Relaxed structures from a DFT study of the reaction Ti(N(CH3)2)2Cl2* → Ti(N(CH3)2)Cl2* + N(CH3)2* on Al-terminated Al3Ti(110) precovered with 2.9 CH3CH(CH2)CH3 per nm²

They can include metastable forms and reference structures, such as a clean host or a free molecule. Learned potentials proposed many of the starting structures, and made any amorphous part.

A slab (Al66C16H36Ti18), relaxed in rev-vdW-DF2 with the first 48 atoms held:
136
Lattice="10.842 0 0 -2.7105 12.9145 0 0 0 27.5" pbc="T T F"
Al 1.355 2.152 6
Al 4.066 2.152 6
Al 6.776 2.152 6
Al 9.487 2.152 6
Al -1.355 6.457 6
Al 1.355 6.457 6
Al 4.066 6.457 6
Al 6.776 6.457 6
Al -1.355 10.762 6
Al 1.355 10.762 6
Al 4.066 10.762 6
Al 6.776 10.762 6
Al 0 0 7.355
Ti 2.711 0 7.355
Al 5.421 0 7.355
Ti 8.132 0 7.355
Ti 0 4.305 7.355
Al 2.71 4.305 7.355
Ti 5.421 4.305 7.355
Al 8.132 4.305 7.355
Al 0 8.61 7.355
Ti 2.711 8.61 7.355
Al 5.421 8.61 7.355
Ti 8.131 8.61 7.355
Al 1.355 2.152 8.71
Al 4.066 2.152 8.71
Al 6.776 2.152 8.71
Al 9.487 2.152 8.71
Al -1.355 6.457 8.71
Al 1.355 6.457 8.71
Al 4.066 6.457 8.71
Al 6.776 6.457 8.71
Al -1.355 10.762 8.71
Al 1.355 10.762 8.71
Al 4.066 10.762 8.71
Al 6.776 10.762 8.71
Ti 0 0 10.066
Al 2.711 0 10.066
Ti 5.421 0 10.066
Al 8.132 0 10.066
Al 0 4.305 10.066
Ti 2.71 4.305 10.066
Al 5.421 4.305 10.066
Ti 8.132 4.305 10.066
Ti 0 8.61 10.066
Al 2.711 8.61 10.066
Ti 5.421 8.61 10.066
Al 8.131 8.61 10.066
Al 1.356 10.759 11.317
Al 6.781 10.765 11.339
Al 6.778 2.149 11.375
Al 1.37 2.153 11.354
Al 4.069 2.152 11.4
Al 4.067 6.466 11.387
Al 6.772 6.453 11.405
Al 9.473 6.452 11.366
Al 9.497 2.144 11.475
Al 1.349 6.466 11.481
Al -1.347 10.755 11.496
Al 4.063 10.771 11.486
Ti 2.734 0.006 12.748
Ti 8.141 0.01 12.735
Ti 0 4.3 12.756
Ti 5.423 4.298 12.771
Ti 2.706 8.61 12.754
Ti 8.11 8.601 12.752
Al 2.731 12.887 12.93
Al 0.016 0.026 12.976
Al 8.14 4.237 12.994
Al 2.704 4.373 12.976
Al -0.01 8.563 12.986
Al 5.399 8.649 13.002
Al 1.351 10.738 13.906
Al 6.771 10.786 13.943
Al 6.769 2.111 14.015
Al 1.406 2.173 13.973
Al 4.081 2.151 14.042
Al 9.438 6.437 13.996
Al 4.078 6.485 14.032
Al 6.762 6.452 14.051
Al 9.489 2.148 14.338
Al -1.365 10.756 14.329
Al 4.066 10.785 14.329
Al 1.352 6.423 14.362
H 2.582 4.116 16.064
C 9.877 2.065 16.332
H 7.274 9.373 16.263
C -1.109 10.713 16.345
C 3.769 11.223 16.289
H 3.1 12.107 16.266
H 0.102 1.778 16.423
C 1.132 6.505 16.381
H -1.215 8.552 16.464
H 4.544 8.572 16.499
H -0.037 10.913 16.531
H 8.881 0.168 16.592
H 7.103 1.952 16.559
H 1.03 7.586 16.596
H 9.815 3.095 16.734
H 0.16 6.045 16.651
H 4.729 11.586 16.699
H 2.311 9.687 16.751
H -1.649 11.587 16.763
H 3.201 6.345 16.974
C 2.337 4.386 17.104
C -1.533 9.425 17.071
C 9.028 1.099 17.175
C 7.794 9.349 17.236
C 3.207 10.145 17.222
C 2.228 5.902 17.272
H 1.382 3.898 17.361
C 4.243 9.045 17.45
C 7.653 1.689 17.483
H 7.488 8.42 17.744
H 3.12 3.964 17.754
H 7.431 10.202 17.835
H 5.147 9.475 17.909
H 7.022 0.983 18.044
H 7.753 2.615 18.073
H 3.866 8.26 18.121
H 10.719 0.253 18.272
H 0.248 9.308 18.332
C -0.847 9.305 18.437
H 1.999 11.524 18.419
C 9.741 0.716 18.477
C 2.779 10.76 18.561
C 1.981 6.248 18.746
H 1.898 7.335 18.898
H -1.137 8.373 18.949
H 3.642 11.243 19.048
H 9.143 0.002 19.067
H 9.916 1.608 19.101
H 1.037 5.792 19.089
H -1.126 10.153 19.084
H 2.387 9.997 19.253
H 2.792 5.872 19.39
